Computed values

wurtzite-structure GaN containing 2.08 at.% lithium and 4.17 at.% silicon relative to total cations, fully relaxed, single Ga45Si2LiN48 SQS
functional: r2SCAN+rVV10
remark: not checked against measurements
cell length a: 3.167 Å
c-axis length: 5.157 Å

TiO2 in the rutile structure with Si occupying 1 of the Ti sites in 8 formula units, film orientation: (101), in-plane lattice: clamped to IrO2, space group: P-1, axes: ideal rutile cell
functional: r2SCAN+rVV10
remark: not checked against measurements
a-axis length: 4.602 Å
b-axis lattice constant: 4.474 Å
cell length c: 2.924 Å
cell volume divided by the number of formula units: 30.10 Å3
max(abs(α − 90°), abs(β − 90°), abs(γ − 90°)): 0.5 °

wurtzite GaN with Ca on 12.5% of the cation sites and Hf on 12.5% of the cation sites, stress-free, one quasi-random Ga36Ca6Hf6N48 cell
functional: r2SCAN+rVV10
remark: not checked against measurements
cell length a: 3.310 Å
c-axis length: 5.247 Å

C3La2 (space group #220)
functional: r2SCAN meta-GGA
cell length a: 8.836 Å
experiment: a = 8.816 Å (D5c)

polar orthorhombic (Pca21) Hf0.5Zr0.5O2 with La on 6.25% of the cation sites, Al on 6.25% of the cation sites and compensating vacancies on 3.12% of the O sites, stress-free, one quasi-random Hf14Zr14La2Al2O62 cell
functional: DFT-LDA
remark: not checked against measurements; the polar phase is strongly distorted
cell length a: 5.192 Å
b lattice parameter: 5.020 Å
c-axis length: 5.053 Å

zincblende Ga0.75Sc0.25N with 4.17% Gd cation substitution, fully relaxed, single Ga34Sc12Gd2N48 SQS
functional: r2SCAN meta-GGA
remark: not checked against measurements
cell length a: 4.627 Å

zinc blende Al0.67Sc0.33N doped with Hf on 6.25% of cation sites, charge-compensated by cation vacancies on 2.08% of cation sites, fully relaxed, single Al28Sc16Hf3N48 SQS
functional: DFT (PBEsol)
remark: not checked against measurements
cell length a: 4.575 Å

superlattice of alternating (001) layers of rock-salt MgO and BeO, 3 and 1 cation planes in turn, stress-free, space group Pmc21, pseudocubic axes a ≤ b
functional: DFT-LDA
remark: not checked against measurements; functionals give different space groups
a-axis length: 4.201 Å
b-axis lattice constant: 4.206 Å
cell length c: 3.918 Å
cell volume divided by the number of formula units: 17.31 Å3